DFT results

## delta-molybdenum mononitride [P63mc, hexagonal], -3% [1-100] uniaxial strain
DFT (r2SCAN) results
unit-cell parameter a: 5.635 Å
lattice parameter c: 5.670 Å
ρ_calc: 9.187 g/cc
mean transverse normal strain: 0.765 %
measured: unstrained MoN (hexagonal): density 9.2 g/cm³ (298 K); unstrained MoN (hexagonal, P63mc): a = 5.725, c = 5.608 Å (superstructure cell with doubled axes)

## HfZrSi2 [P21/c, monoclinic], +1.5% [001] uniaxial strain
DFT (PBEsol) results
unit-cell parameter a: 6.434 Å
unit-cell edge length b: 6.853 Å
lattice parameter c: 6.549 Å
ρ_calc: 7.913 g/cc
average nearest-neighbour interatomic distance: 2.571 Å
shortest Hf–neighbor distance in the first coordination shell: 2.702 Å

## Ca7La [P-6m2, hexagonal]
DFT (r2SCAN) results
unit-cell parameter a: 7.841 Å
lattice parameter c: 6.402 Å
ρ_calc: 2.043 g/cc
average nearest-neighbour interatomic distance: 3.891 Å
shortest La–neighbor distance in the first coordination shell: 3.898 Å
longest center-to-vertex distance in the La coordination polyhedron: 3.921 Å

## SnGe3Si8 [P3m1], -1% uniaxial strain along [0001]
DFT (PBE) results
unit-cell parameter a: 3.985 Å
lattice parameter c: 19.35 Å
ρ_calc: 3.501 g/cc
average nearest-neighbour interatomic distance: 2.401 Å
shortest Sn–neighbor distance in the first coordination shell: 2.515 Å
longest center-to-vertex distance in the Sn coordination polyhedron: 2.593 Å

## TiSi2O6 [C2], -0.8% uniaxial strain along [010]
DFT (PBEsol) results
unit-cell parameter a: 9.409 Å
unit-cell edge length b: 4.926 Å
lattice parameter c: 5.681 Å
ρ_calc: 2.524 g/cc
average nearest-neighbour interatomic distance: 1.647 Å
shortest Ti–neighbor distance in the first coordination shell: 1.802 Å

## Ti2NiCu [P21/m, monoclinic]
DFT (LDA) results
unit-cell parameter a: 6.038 Å
unit-cell edge length b: 3.017 Å
lattice parameter c: 6.451 Å
ρ_calc: 6.965 g/cc
average nearest-neighbour interatomic distance: 2.473 Å
cell angle beta (conventional cell): 117.8 degrees

## 4Hb-TaSe2 [P63/mmc], -3.6% biaxial strain in the (0001) plane
PBE+D3(BJ) results
unit-cell parameter a: 3.304 Å
lattice parameter c: 24.91 Å
ρ_calc: 9.560 g/cc
average nearest-neighbour interatomic distance: 2.572 Å
shortest Ta–neighbor distance in the first coordination shell: 2.569 Å
longest center-to-vertex distance in the Ta coordination polyhedron: 2.575 Å
measured: unstrained TaSe2 (2H, P63/mmc): density 8.66 g/cm³; unstrained TaSe2 (4Hb, P63/mmc): a = 3.46, c = 25.188 Å

## NbBGe2 [R3m]
DFT (PBEsol) results
unit-cell parameter a: 3.192 Å
lattice parameter c: 20.46 Å
ρ_calc: 6.871 g/cc
average nearest-neighbour interatomic distance: 2.372 Å
shortest B–neighbor distance in the first coordination shell: 2.227 Å
longest center-to-vertex distance in the B coordination polyhedron: 2.278 Å

## MgLu2Al [Fm-3m, cubic]
DFT (PBEsol) results
unit-cell parameter a: 7.101 Å
ρ_calc: 7.442 g/cc
average nearest-neighbour interatomic distance: 3.075 Å

## SrCaCu2Se4 [P4/mmm, tetragonal]
DFT (PBE) results
unit-cell parameter a: 4.894 Å
lattice parameter c: 8.165 Å
ρ_calc: 4.846 g/cc
average nearest-neighbour interatomic distance: 2.640 Å

## Au3Ag2Cu2Al2 [P3m1], at 3 GPa
DFT (PBEsol) results
unit-cell parameter a: 4.357 Å
lattice parameter c: 8.151 Å
ρ_calc: 12.24 g/cc
average nearest-neighbour interatomic distance: 2.611 Å
shortest Cu–neighbor distance in the first coordination shell: 2.520 Å
longest center-to-vertex distance in the Cu coordination polyhedron: 3.154 Å

## Ru3Ir2Co [P-3m1], -1.5% uniaxial strain along [0001]
DFT (PBEsol) results
unit-cell parameter a: 2.668 Å
lattice parameter c: 12.71 Å
ρ_calc: 15.83 g/cc
average nearest-neighbour interatomic distance: 2.593 Å
shortest Co–neighbor distance in the first coordination shell: 2.526 Å
longest center-to-vertex distance in the Co coordination polyhedron: 2.668 Å